| compound | space group | functional | volume [A^3/atom] |
|---|---|---|---|
| MnNiAs | P-62m | r2SCAN | 13.7 |
| Cs2BaCdBi2 | Pmc2_1 | r²SCAN+rVV10 | 40.9 |
| SiB2S3 | Im-3 | r2SCAN | 21.3 |
| YMnC2 | Cmcm | r2SCAN | 12.1 |